First-principles data

Compound & Symmetry & System & Method & Result & experiment \\
\hline
orthorhombic ordered MoS$_{1.5}$Se$_{0.5}$ & No. 25 & Cl substituting for Se (ClSe), 1 in 4 & PBE+D3(BJ) & lattice parameter along the a axis 3.166 Å; length of lattice vector b 12.22 Å; c 5.487 Å; ⟨d⟩ from the doped site to its 3 NNs 2.483 Å; per-atom volume change ΔV/V$_0$ -1.108 % & - \\
ilmenite-type TaLiO$_3$ & - & W substituting for Ta (WTa), 12.5% W & GGA-PBE & lattice parameter along the a axis 5.253 Å; c 14.44 Å; ⟨d⟩ from the doped site to its 6 NNs 2.001 Å; per-atom volume change ΔV/V$_0$ -0.426 % & - \\
tetragonal titanium tantalum niobium carbide (TiTaNbC$_3$) & No. 107 & - & DFT-LDA & lattice parameter along the a axis 3.099 Å; c 13.13 Å & - \\
WMoSSe3 & P3m1 & - & PBE+D3(BJ) & lattice parameter along the a axis 3.247 Å; c 12.59 Å & - \\
monoclinic niobium tungsten sulfide (NbWS$_4$) & No. 12 & - & PBE+D3(BJ) & lattice parameter along the a axis 24.51 Å; length of lattice vector b 3.231 Å; c 5.603 Å; ρ$_{calc}$ 6.224 g/cm3; mean NN distance 2.417 Å; cell angle beta (conventional cell) 103.2 degrees & - \\
GaAl5N3As3 & P3m1 & Ge substituting for As (next to 4 Al), 1 in 12 & r2SCAN meta-GGA & lattice parameter along the a axis 3.536 Å; c 17.62 Å; ⟨d⟩ from the doped site to its 4 NNs 2.381 Å; per-atom volume change ΔV/V$_0$ -0.245 % & - \\
trigonal PbGeCSi & No. 156 & under -2.4% of biaxial strain in the (0001) plane & GGA-PBEsol & lattice parameter along the a axis 3.727 Å; c 12.62 Å & - \\
ordered Zr$_{0.5}$Ti$_{0.5}$Si & - & slab model of the (100) surface, about 10 Å thick (on the ordered crystal's own axes) & GGA-PBEsol & lattice parameter along the a axis 3.695 Å; length of lattice vector b 6.734 Å; mean NN distance 2.547 Å; out-of-plane distance between the outermost atoms 8.758 Å & - \\
rhombohedral barium nitride (Ba$_2$N) & No. 166 & - & GGA-PBE & lattice parameter along the a axis 4.025 Å; c 22.77 Å; ρ$_{calc}$ 4.501 g/cm3; mean NN distance 2.761 Å; minimum atomic pair distance r$_{min}$ 2.761 Å & a = 4.029, c = 22.425 Å (293 K) \\
tetragonal zinc tin oxide (ZnSn$_3$O$_4$) & No. 107 & Al substituting for Zn (AlZn), 1 in 4 & r2SCAN+D3(BJ) & lattice parameter along the a axis 5.323 Å; c 9.288 Å; ⟨d⟩ from the doped site to its 4 NNs 1.808 Å; per-atom volume change ΔV/V$_0$ -1.614 % & - \\
rhombohedral Ti$_2$CN & No. 166 & Zr substituting for Ti (ZrTi), 1 in 14 & GGA-PBE & lattice parameter along the a axis 3.053 Å; c 15.01 Å; ⟨d⟩ from the doped site to its 6 NNs 2.223 Å; per-atom volume change ΔV/V$_0$ 2.204 % & - \\
orthorhombic tungsten molybdenum silicide (W$_2$MoSi$_6$) & No. 69 & Ge substituting for Si (GeSi) (next to 3 Mo, 5 Si and 2 W), 1 in 18 & r2SCAN meta-GGA & lattice parameter along the a axis 4.549 Å; length of lattice vector b 7.829 Å; c 13.65 Å; ⟨d⟩ from the doped site to its 10 NNs 2.642 Å; per-atom volume change ΔV/V$_0$ 0.672 % & - \\
hexagonal tungsten molybdenum carbide (WMo$_2$C$_3$) & No. 187 & vanadium substituting for W, 1 in 4 & DFT-LDA & lattice parameter along the a axis 2.870 Å; c 8.360 Å; ⟨d⟩ from the doped site to its 6 NNs 2.149 Å; per-atom volume change ΔV/V$_0$ -1.073 % & - \\
hexagonal indium gallium aluminum oxide (In$_2$GaAlO$_6$) & No. 187 & Hg substituting for In (HgIn), 1 in 6 & GGA-PBE & lattice parameter along the a axis 3.341 Å; c 12.19 Å; ⟨d⟩ from the doped site to its 6 NNs 2.330 Å; per-atom volume change ΔV/V$_0$ 1.249 % & - \\
rock-salt TiC & Fm-3m & Hf substituting for Ti, 1 in 16 & GGA-PBE & lattice parameter along the a axis 4.359 Å; ⟨d⟩ from the doped site to its 6 NNs 2.227 Å; per-atom volume change ΔV/V$_0$ 1.606 % & - \\
rhombohedral cadmium zinc tin oxide (CdZnSn$_2$O$_6$) & No. 146 & Sb substituting for Sn (SbSn) (site 2 of 2), 1 in 8 & GGA-PBE & lattice parameter along the a axis 5.493 Å; c 14.78 Å; ⟨d⟩ from the doped site to its 6 NNs 2.054 Å; per-atom volume change ΔV/V$_0$ 1.060 % & - \\
trigonal Ga$_2$In$_2$Se$_3$Te & No. 156 & Sb substituting for Se (SbSe) (site 1 of 3), 1 in 12 & PBE+D3(BJ) & lattice parameter along the a axis 4.008 Å; c 16.22 Å; ⟨d⟩ from the doped site to its 3 NNs 2.769 Å; per-atom volume change ΔV/V$_0$ 0.648 % & - \\
tetragonal ordered GaP$_{0.8}$Sb$_{0.2}$ & No. 119 & - & GGA-PBEsol & lattice parameter along the a axis 3.938 Å; c 27.84 Å; ρ$_{calc}$ 4.570 g/cm3; mean NN distance 2.394 Å; minimum atomic pair distance r$_{min}$ 2.373 Å & - \\
rhombohedral Ba$_2$HF$_3$ & No. 160 & S substituting for F (SF) (site 3 of 3), 1 in 12 & GGA-PBEsol & lattice parameter along the a axis 4.401 Å; c 22.13 Å; ⟨d⟩ from the doped site to its 4 NNs 2.872 Å; per-atom volume change ΔV/V$_0$ 5.028 % & - \\
Cs3Y3N2 & P-62m & - & GGA-PBE & lattice parameter along the a axis 7.059 Å; c 7.444 Å & - \\
trigonal Mo$_4$S$_2$AsTe$_5$ & No. 156 & far pair & r2SCAN+rVV10 & lattice parameter along the a axis 6.838 Å; c 13.47 Å; d$_{min}$(As–As) 5.382 Å & - \\
monoclinic ordered AlAs$_{0.5}$Sb$_{0.5}$ & No. 8 & - & GGA-PBE & lattice parameter along the a axis 14.00 Å; length of lattice vector b 4.232 Å; c 7.329 Å & - \\
trigonal zirconium titanium nitride (Zr$_2$TiN$_3$) & No. 164 & Hf substituting for Zr (HfZr), 12.5% Hf & GGA-PBEsol & lattice parameter along the a axis 3.148 Å; c 7.660 Å; ⟨d⟩ from the doped site to its 6 NNs 2.222 Å; per-atom volume change ΔV/V$_0$ -0.319 % & - \\
orthorhombic potassium manganese sulfide (K$_2$MnS$_2$) & No. 72 & Br substituting for S (BrS), 25% Br & GGA-PBEsol & lattice parameter along the a axis 7.138 Å; length of lattice vector b 12.60 Å; c 6.037 Å; ⟨d⟩ from the doped site to its 2 NNs 2.895 Å; per-atom volume change ΔV/V$_0$ 3.097 % & - \\